When V<sub>2</sub>O<sub>5</sub>C in C2/c, No. 15 is calculated with r²SCAN, the ΔE<sub>f</sub> is -2.19 eV atom⁻¹.